HSE06 on r2SCAN geometries gives a Ga atom (bonded to 5 O; 2.60 Å from the defect) at interstitial H (charge +1; as a hydroxyl; nearest metals Ga at 2.3 Å, Ga at 2.6 Å, In at 2.8 Å, Zn at 2.9 Å and In at 3.0 Å) in a-InGaZnO4 (cooling rate 3 K/ps) (remark: such values missed their lab check; a learned potential made the glass; includes a lasting rearrangement of the glass; the sign means little, as η is near 1) a quadrupole coupling C_Q of ⁷¹Ga of 6.0 MHz.

LAK on r2SCAN geometries gives a Ga atom (bonded to 6 O; to 5 O without the defect; 2.05 Å from the defect) at an O vacancy (charge +2; the missing O was bonded to 1 In, 2 Ga and 1 Zn; nearest metals In at 2.0 Å, Ga at 2.0 Å, Zn at 2.2 Å, Ga at 2.4 Å and Ga at 3.4 Å) in amorphous In-Ga-Zn oxide (In:Ga:Zn = 2:3:1) (remark: such values missed their lab check; a learned potential made the glass; includes a lasting rearrangement of the glass) a quadrupole coupling C_Q of ⁷¹Ga of 10.8 MHz.

r2SCAN meta-GGA gives a Ga atom (neighbours O at 1.91, 1.92, 1.94 and 2.08 Å; H at 1.65 Å; nearest metal In at 3.15 Å; 1.65 Å from the defect) at an O vacancy holding one H (charge -1; as H on metal; the missing O was bonded to 1 In and 2 Ga; nearest metals Ga at 1.8 Å, Ga at 2.0 Å, In at 2.4 Å, Ga at 2.8 Å and In at 3.1 Å) in amorphous In-Ga-O with In:Ga = 2:1 (remark: such values missed their lab check; a learned potential made the glass; it may ionize in a larger cell; metals trap two of the electrons, and in HSE06 such forms are almost never as stable as charge +1) a quadrupole coupling C_Q of ⁷¹Ga of 14.9 MHz and a field-gradient asymmetry η of 0.82.

HSE06 on r2SCAN geometries predicts that a Ga atom (bonded to 5 O at 1.87 to 2.11 Å) in amorphous In-Ga-O with In:Ga = 1:5 (sample 6, generated by quenching, no defect introduced) (remark: such values missed their lab check; a learned potential made the glass) has a quadrupole coupling C_Q of ⁷¹Ga of 13.5 MHz.

LAK on r2SCAN geometries gives a Ga atom (bonded to 3 O and 2 H; to 4 O without the defect; 1.70 Å from the defect) at an O vacancy holding two H (charge 0; as two H on metals; the missing O was bonded to 2 Ga and 1 Zn; nearest metals Ga at 1.7 Å, Ga at 2.0 Å, Zn at 2.4 Å, Zn at 3.0 Å and Zn at 3.3 Å) in amorphous Ga-Zn-O with Ga:Zn = 1:1 (remark: such values missed their lab check; a learned potential made the glass) a quadrupole coupling C_Q of ⁷¹Ga of 15.0 MHz.

r2SCAN meta-GGA gives a Ga atom (bonded to 4 O; 3.20 Å from the defect) (the higher in coupling of 2 such) at an O vacancy holding one H (charge +1; as H on metal; the missing O was bonded to 3 Ga; nearest metals Ga at 1.8 Å, Ga at 1.8 Å, Ga at 3.3 Å, Ga at 3.4 Å and Ga at 3.4 Å) in amorphous In-Ga-Zn oxide (In:Ga:Zn = 1:3:2) (remark: such values missed their lab check; a learned potential made the glass; the sign means little, as η is near 1) a quadrupole coupling C_Q of ⁷¹Ga of -17.6 MHz and a field-gradient asymmetry η of 0.97.

HSE06 on r2SCAN geometries gives a Ga atom (bonded to 4 O at 1.82 to 1.90 Å) (the lower in coupling of 2 such) in amorphous Ga-Zn-O with Ga:Zn = 5:1 (sample 5, generated by quenching, no defect introduced) (remark: such values missed their lab check; a learned potential made the glass) a quadrupole coupling C_Q of ⁷¹Ga of -12.6 MHz.

LAK on r2SCAN geometries predicts that a Ga atom (with a share of the trapped electrons; neighbours O at 1.82, 1.90 and 2.01 Å; nearest metal Ga at 2.48 Å; 1.53 Å from the defect) at an O vacancy with one H 2.6 Å away (charge -1; as H on metal; the missing O was bonded to 4 Ga; the metals nearest to the vacant site are Ga at 1.5 Å, Ga at 1.8 Å, Ga at 2.3 Å, Ga at 2.3 Å and Ga at 3.3 Å) in amorphous Ga2O3 (remark: such values missed their lab check; a learned potential made the glass; metals trap two of the electrons) has a quadrupole coupling C_Q of ⁷¹Ga of -33.1 MHz and a field-gradient asymmetry η of 0.38.

r2SCAN meta-GGA predicts that a Ga atom (neighbours O at 1.81, 1.85 and 1.93 Å; H at 1.57 Å; nearest metal Ga at 3.08 Å; 1.57 Å from the defect) at an O vacancy holding one H (charge -1; as H on metal; the missing O was bonded to 2 Ga and 1 Zn; nearest metals Zn at 1.6 Å, Ga at 1.7 Å, Ga at 1.9 Å, Ga at 3.2 Å and Ga at 3.2 Å) in amorphous In-Ga-Zn-O (In:Ga:Zn = 1:4:1) (remark: such values missed their lab check; a learned potential made the glass; metals trap two of the electrons, and in HSE06 such forms are almost never as stable as charge +1) has a quadrupole coupling C_Q of ⁷¹Ga of 28.5 MHz and a field-gradient asymmetry η of 0.26.

HSE06 on r2SCAN geometries gives a Ga atom (bonded to 5 O; 3.42 Å from the defect) at interstitial H (charge -1; as H on metal; nearest metals Ga at 1.7 Å, Ga at 1.9 Å, In at 3.3 Å, Ga at 3.4 Å and Ga at 3.4 Å) in amorphous In-Ga-O with In:Ga = 1:2 (remark: such values missed their lab check; a learned potential made the glass; usually not the lowest form at this charge) a quadrupole coupling C_Q of ⁷¹Ga of -25.8 MHz.

HSE06 on r2SCAN geometries gives a Ga atom (bonded to 4 O; 3.96 Å from the defect) at an O vacancy with one H 4.2 Å away (charge -1; as H on metal; the missing O was bonded to 1 Ga and 3 Zn; the metals nearest to the vacant site are Zn at 1.4 Å, Zn at 1.4 Å, Zn at 1.6 Å, Zn at 3.4 Å and Zn at 3.4 Å) in amorphous In-Ga-Zn-O (In:Ga:Zn = 1:3:6) (remark: such values missed their lab check; a learned potential made the glass; metals trap two of the electrons, and in HSE06 such forms are almost never as stable as charge +1) a quadrupole coupling C_Q of ⁷¹Ga of -21.9 MHz.

HSE06 on r2SCAN geometries gives a Ga atom (bonded to 4 O at 1.82 to 1.87 Å) (the higher in coupling of 2 such) in amorphous In-Ga-Zn-O (In:Ga:Zn = 3:2:1) (sample 6, generated by quenching, no defect introduced) (remark: such values missed their lab check; a learned potential made the glass) a quadrupole coupling C_Q of ⁷¹Ga of 20.4 MHz.

HSE06 on r2SCAN geometries predicts that a Ga atom (bonded to 4 O; 2.67 Å from the defect) at interstitial H (charge +1; as a hydroxyl; nearest metals Zn at 2.4 Å, Ga at 2.4 Å, Ga at 2.5 Å, Zn at 2.6 Å and Ga at 2.7 Å) in amorphous Ga-Zn-O with Ga:Zn = 2:1 (remark: such values missed their lab check; a learned potential made the glass; the sign means little, as η is near 1) has a quadrupole coupling C_Q of ⁷¹Ga of -11.2 MHz.

LAK on r2SCAN geometries gives a Ga atom (bonded to 4 O; to 5 O without the defect; 2.06 Å from the defect) at an O vacancy (charge +2; the missing O was bonded to 2 In and 1 Ga; nearest metals In at 2.0 Å, Ga at 2.1 Å, In at 2.7 Å, Zn at 3.1 Å and Ga at 3.1 Å) in amorphous In-Ga-Zn-O (In:Ga:Zn = 4:1:1) (remark: such values missed their lab check; a learned potential made the glass) a quadrupole coupling C_Q of ⁷¹Ga of 10.0 MHz.

HSE06 on r2SCAN geometries gives a Ga atom (bonded to 4 O at 1.81 to 1.86 Å) in amorphous Ga-Zn-O with Ga:Zn = 1:2 (sample 4, generated by quenching, no defect introduced) (remark: such values missed their lab check; a learned potential made the glass) a quadrupole coupling C_Q of ⁷¹Ga of 12.8 MHz.